1. ordered AgBSe0.5Te1.5 [C2], +3% biaxial strain parallel to (001): r2SCAN energy relative to the unstrained structure 10.60 meV/atom, average in-plane stress (σ_xx + σ_yy)/2 (tensile > 0) 2.468 GPa
2. ordered In0.5Ga0.5Se0.75Te0.25 [Cm], -1% biaxial strain parallel to (100): r²SCAN+rVV10 energy relative to the unstrained structure 1.766 meV/atom, average in-plane stress (σ_xx + σ_yy)/2 (tensile > 0) -1.011 GPa
3. silicon dioxide [P21/c], biaxially strained by +1.5% in the (100) plane, cell otherwise fixed: r2SCAN energy relative to the unstrained structure 0.633 meV/atom, average in-plane stress (σ_xx + σ_yy)/2 (tensile > 0) 0.974 GPa
4. wurtzite boron phosphide, +0.75% biaxial strain parallel to (11-20): LDA energy relative to the unstrained structure 1.780 meV/atom, average in-plane stress (σ_xx + σ_yy)/2 (tensile > 0) 3.434 GPa
5. TaPtAl [F-43m], under uniaxial strain of -3.6% in the [110] direction: PBEsol energy relative to the unstrained structure 16.61 meV/atom, uniaxial stress (+ tensile, − compressive) -7.739 GPa
6. Sn2GeSi [C2], -1.2% uniaxial strain along [100]: PET-OMat-S (machine-learned potential) energy relative to the unstrained structure 1.072 meV/atom, uniaxial stress (+ tensile, − compressive) -1.012 GPa
7. Ag2ZnSiS4 [I-4], -0.8% uniaxial strain along [110]: PET-OMat-S (machine-learned potential) energy relative to the unstrained structure 0.304 meV/atom, uniaxial stress (+ tensile, − compressive) -0.555 GPa
8. ordered Hf0.5Zr0.5O2 [Pc], biaxially strained by +1% in the (001) plane, cell otherwise fixed: PET-OMat-S+D3(BJ) (machine-learned potential) energy relative to the unstrained structure 3.527 meV/atom, average in-plane stress (σ_xx + σ_yy)/2 (tensile > 0) 4.989 GPa
9. cadmium cyanamide [I-42d], biaxially strained by +1.5% in the (100) plane, cell otherwise fixed: PET-OMAD-S+D3(BJ) (machine-learned potential) energy relative to the unstrained structure 3.735 meV/atom, average in-plane stress (σ_xx + σ_yy)/2 (tensile > 0) 2.517 GPa
10. AgSnSb [F-43m], under uniaxial strain of +2.25% in the [001] direction: LDA energy relative to the unstrained structure 1.656 meV/atom, uniaxial stress (+ tensile, − compressive) 1.188 GPa
11. tungstic oxide [P4/nmm], +3% shear, axes [001] and [110]: PET-OMat-S (machine-learned potential) energy relative to the unstrained structure 3.053 meV/atom, shearing stress (τ) 2.075 GPa
12. BaAg2SnS4 [I222], -2.4% uniaxial strain along [010]: MACE-MPA-0 (machine-learned potential) energy relative to the unstrained structure 1.355 meV/atom, uniaxial stress (+ tensile, − compressive) -0.698 GPa